| Formula | Space group | System | Functional | Remark | Result |
|---|---|---|---|---|---|
| Bi2S3 (bismuth sulphide) | - | P-for-S substitution (3-fold site) in a sheet, P doping level: 8.33% | HSE06 | doubtful | E_vac − E_CBM 6.31 eV |
| ScN (scandium(III) nitride) | - | thin (001)-oriented layer, ≈11-Å-thick layer | HSE06 | - | ionisation energy 4.05 eV |
| Ni3Fe | Pmmn | - | PBE | - | ΔEf -0.07 eV atom⁻¹ |
| SnSSe | P3m1 | two-dimensional structure, 2 ML | LAK | doubtful | ionisation energy 6.78 eV |
| RuFe(110) surface | Pm-3m | 8.4 Å slab | PBE | - | density of electronic states g(E) within roughly 0.2 eV on either side of the Fermi level 1.493 states/eV per atom; spin polarization ratio near the Fermi energy -3.22 %; maximum local spin moment 2.822 μB |
| HgZnSe2 | P3m1 | Bi-for-Se substitution (next to 3 Hg and 1 Zn), site fraction 1/16 | r²SCAN | - | ΔE_sub 1.86 eV |
| MoCoSi(110) surface | F-43m | 3.9 Å slab | r²SCAN | - | density of electronic states g(E) within roughly 0.2 eV on either side of the Fermi level 0.508 states/eV per atom; spin polarization ratio near the Fermi energy -9.21 %; maximum local spin moment 0.546 μB |
| GeBi2Te4 | - | neutral Te vacancy (next to 3 Bi) in a sheet, 28-atom cell | HSE06@PBE | doubtful | ionisation energy 5.30 eV |
| Al3InP2Sb2(010) surface | Cm | 4.2 Å slab | PBEsol | - | E_vac − E_CBM 3.55 eV |
| In5GaSe6 | - | two-dimensional structure | PBE+rVV10L | doubtful | E_vac − E_CBM 4.24 eV |
| ilmenite-type magnesium metastannate(11-20) surface | - | 7.9 Å slab | PBEsol | - | surface energy 1.60 J/m^2 |
| Ba3ZrSn2O9 | P4/mmm | neutral Sn vacancy, 30-atom supercell, elemental reference states | PBEsol | - | E_form 11.03 eV |
| Mg4AgAu3 | Im-3m | - | PET-MAD-S 1.6 (machine-learned potential) | - | mean atomic volume 17.6 Å3/atom |
| MgSc4CdAl2 | R-3m | neutral Sc-on-Al antisite defect, 32-atom supercell, elemental reference states | r²SCAN | - | E_form 1.89 eV |
| Sn3Se2S4 | P-1 | two-dimensional structure, 1L | PBE+D3(BJ) | - | E_vac − E_CBM 5.15 eV |
| W4Se5Te3 | P3m1 | Sb-for-Te substitution (site 2 of 3), site fraction 1/9 | PBE+D3(BJ) | - | ΔE_sub 1.22 eV |